[rev-vdW-DF2] MoSe2 5-layer with stacking sequence AbA/BcB/CaC/BcB/CaC, anion positions in capital letters, lowest atomic plane first (remark: not checked against measurements; sensitive to the choice of valence shells): spacing between the facing atomic planes of layers 1 and 2 (from the bottom) = 3.154 Å, spacing between the facing atomic planes of layers 2 and 3 (from the bottom) = 3.154 Å, spacing between the facing atomic planes of layers 3 and 4 (from the bottom) = 3.156 Å, spacing between the facing atomic planes of layers 4 and 5 (from the bottom) = 3.156 Å
[optB86b-vdW] 6-layer stack of BN in Ab Bc Ca Ab Ca Bc stacking, anion positions in capital letters, lowest atomic plane first (remark: not checked against measurements): spacing between the facing atomic planes of layers 1 and 2 (from the bottom) = 3.258 Å, spacing between the facing atomic planes of layers 2 and 3 (from the bottom) = 3.250 Å, spacing between the facing atomic planes of layers 3 and 4 (from the bottom) = 3.248 Å, spacing between the facing atomic planes of layers 4 and 5 (from the bottom) = 3.249 Å, spacing between the facing atomic planes of layers 5 and 6 (from the bottom) = 3.258 Å
[rev-vdW-DF2] 5-layer stack of InSe in AbbA CaaC AbbA BccB CaaC stacking, anion positions in capital letters, lowest atomic plane first (remark: not checked against measurements; sensitive to the choice of valence shells): spacing between the facing atomic planes of layers 1 and 2 (from the bottom) = 3.012 Å, spacing between the facing atomic planes of layers 2 and 3 (from the bottom) = 3.006 Å, spacing between the facing atomic planes of layers 3 and 4 (from the bottom) = 3.005 Å, spacing between the facing atomic planes of layers 4 and 5 (from the bottom) = 3.010 Å
[r²SCAN+rVV10] a 6-layer stack of WS2 in AbA BcB AbA BcB CaC BcB stacking, sites lettered from the bottom, anions in capitals: spacing between the facing atomic planes of layers 1 and 2 (from the bottom) = 3.131 Å, spacing between the facing atomic planes of layers 2 and 3 (from the bottom) = 3.119 Å, spacing between the facing atomic planes of layers 3 and 4 (from the bottom) = 3.118 Å, spacing between the facing atomic planes of layers 4 and 5 (from the bottom) = 3.119 Å, spacing between the facing atomic planes of layers 5 and 6 (from the bottom) = 3.130 Å